Ba2SeCl2 (P-3m1) by r2SCAN+rVV10 → electron density of states mass 1.5 m_e, effective density of conduction states at 300 K 4.4e+19 per cm³, distance to the next conduction band 1.41 eV, hole mass 6.4 m_e, hole density of states mass 15 m_e, effective density of valence states at 300 K 1.5e+21 per cm³
CaPtGe2 (Immm) by DFT (r2SCAN) → elastic constant (C44) 51.8 GPa, elastic constant (C55) 23.8 GPa, elastic constant (C66) 44.7 GPa
Mg4Cu5Zn (P4/mmm) by DFT (r2SCAN) → absorption of a small sphere in water (400 to 700 nm) 14 μm²/μm³, absorption of a small sphere in water (700 to 1350 nm) 3.0 μm²/μm³
Ge2MoF8 (P-1) by hybrid DFT (HSE06) → sizes of the largest moments within atomic spheres (Mo) 1.07 μB
LaPdAu (Cmcm) by DFT (r2SCAN) → electrons per atom (filled shells, La 5d) 2.1, band centre from the Fermi level (filled shells, La 5d) -2.65 eV, electrons per atom (filled shells, La 4f) 0.2, band centre from the Fermi level (filled shells, La 4f) -2.64 eV, electrons per atom (filled shells, Pd 4d) 9.3, band centre from the Fermi level (filled shells, Pd 4d) -3.11 eV
Cr2Co3Ni3 (Pmmm) by DFT (r2SCAN) → interband ε2 (3 eV) 20, interband ε2 (5 eV) 5.9
Ag2Mg3Br8 (C2/m) by r2SCAN+rVV10 shifted to the HSE06 gap → refractive index at long wavelengths 1.91, electronic permittivity 3.64, refractive index at 589 nm 1.95, birefringence at long wavelengths 0.053, birefringence at 589 nm 0.060, Abbe number 30
GeSb4Se4 (P-3m1) by r2SCAN+rVV10 → colour CIELAB (L*) 83, colour CIELAB (a*) -2, colour CIELAB (b*) 1, colour CIELAB (C*) 2
LaV2Ir2 (I4/mmm) by DFT (r2SCAN) → field gradient Vzz (La) 3.33 ×10²¹ V/m², field gradient's asymmetry (La) 0.00, quadrupole coupling size (La) 16.6 MHz, highest NQR line (La) 3.55 MHz, field gradient Vzz (V) 1.54 ×10²¹ V/m², field gradient's asymmetry (V) 0.00
Ac2ONBr (I-4m2) by r2SCAN+rVV10 → mean electron mass 0.43 m_e
Na2MgGaF7 (Imma) by DFT (r2SCAN) → hole mass (along a) 2.7 m_e, hole mass (along b) 8.3 m_e
Ba4PuS6 (R-3c) by r2SCAN+rVV10 shifted to the HSE06 gap → refractive index at 589 nm (across c) 2.36, refractive index at 589 nm (along c) 2.46